First-principles data

With BLYP, we obtain for P_C in Nb2CSn MAX phase (1 out of 8) (remark: doubtful: it includes the strain energy of another functional's geometry) a substitution energy of 0.79 eV. With r²SCAN+D3(BJ), we obtain for H_i⁰ in ordered W0.25Mo0.75S1.75Te0.25 (P3m1, no. 156) (vs. pure elements, 36 atoms/cell) a formation energy of 0.87 eV. Calculations on Mn_Li in LiNbO3-type LiTaO3 (1 out of 8) with optB88-vdW (remark: doubtful: the moment doesn't fit the electron count, so bands are partly filled on this k-mesh) yield a net spin moment of the cell of 4.884 μB and a largest spin moment on one atom of 4.455 μB. With TPSS, we obtain for Y3BiO4SeS (Amm2, no. 38) (remark: doubtful: it includes the strain energy of another functional's geometry) a formation energy of -2.65 eV/atom. Calculations on the (100) surface plane of Cs2PdI6 (I4/mmm, no. 139) (film thickness 18.5 Å) with GGA-PBE yield an ionization potential of 5.88 eV. Calculations on S_I in AgO4I (I-42m, no. 121) (1 out of 4) with LDA (remark: doubtful) yield a net spin moment of the cell of 0.000 μB and a largest spin moment on one atom of 0.000 μB. Calculations on Bi_Ge (site 3 of 6) in ordered Sn0.1Ge0.6Si0.3 (R3m, no. 160) (1 out of 18) with GGA-PBE (remark: doubtful: it relaxed to a cell whose proportions differ from the given one's by over 8%) yield a substitution energy of 1.17 eV. Calculations on PbF2 (P212121) with HSEsol yield a calculated band gap of 5.43 eV. In experiments on PbF2 (CaF2 type, Fm-3m), the band gap is 5.0 eV (approximate). With r²SCAN, we obtain for a neutral Hg interstitial in MgHgTe2 (R3m) (28-atom cell) a calculated widest gap near the Fermi level of 0.526 eV and a calculated gap between filled and empty levels of 0.526 eV. Calculations on PtNiCu2 (Pmm2) with GGA-PBEsol yield a lowest optical phonon at the zone centre (negative if imaginary) of 107.8 cm⁻¹. Calculations on V_Si⁰ (site 5 of 9) in ordered Ge0.1Si0.9 (P1, no. 1) (supercell of 30 atoms, under germanium-rich conditions) with PET-MAD-S 1.6 (machine-learned potential) yield a formation energy of 3.83 eV. Calculations on W_Mo in wulfenite (PbMoO4) (1 out of 4) with r²SCAN yield a lattice constant a of 5.462 Å, a lattice constant c of 12.06 Å, a mean distance from the doped site to its 4 nearest neighbours of 1.787 Å and a change in volume per atom of 0.191 %. With r²SCAN, we obtain for ordered Sr2.5Ca0.5NbO4 (I4/mmm, no. 139) a formation energy of -2.39 eV/atom. With GGA-PBEsol, we obtain for SnGe2N4 (Imma, no. 74) a volume of 11.0 Å³/atom. With vdW-DF-C09, we obtain for the (001) surface of PdSb2 (Pa-3) (9.7 Å film) a work function of 4.28 eV. Calculations on a (0001) film of Zr3Al (about 10 Å thick) with GGA-PBEsol yield a density of states within about 0.2 eV of the Fermi level of 1.518 states/eV per atom. With r²SCAN, we obtain for the (100) surface plane of α-cristobalite SiO2 (film thickness 12.6 Å) a calculated band gap of 3.16 eV. As measured, bulk SiO2 (phase not stated) has a band gap of 9.0 eV (indirect). With PBE+D3(BJ), we obtain for Cd substituting for In (next to 1 In and 3 Se) in In2SeS (P63mc) (1 in 16) (remark: doubtful) a net spin moment of the cell of 0.216 μB and a largest spin moment on one atom of 0.014 μB. With LDA, we obtain for the (0001) surface of Cu3Sn (P63/mmc) (8.4 Å film) a mean distance to the nearest neighbour of 2.568 Å, a distance between the film's outermost nuclei of 6.599 Å and a shortest distance between two atoms of 2.529 Å. With HSE06@PBE, we obtain for the (010) surface plane of RbAuBr3 (C2/m, no. 12) (film thickness 11.2 Å) a calculated band gap of 1.64 eV. Calculations on the (11-20) surface plane of Ga2CO (R3m, no. 160) (film thickness 6.6 Å) with GGA-PBE yield an ionization potential of 5.18 eV. Calculations on the (11-20) surface plane of ordered Ga0.6Al0.4P0.8As0.2 (R3m, no. 160) (film thickness 3.9 Å) with GGA-PBE yield an ionization potential of 5.70 eV. Calculations on the (10-10) surface plane of Ta5NbN6 (P-62m, no. 189) (film thickness 9.0 Å) with GGA-PBEsol yield a surface energy of 3.52 J/m2. Calculations on BaSr2Ti3O9 (P-3m1) with GGA-PBEsol yield a hole mass (harmonic mean over directions) of 1.139 m_e.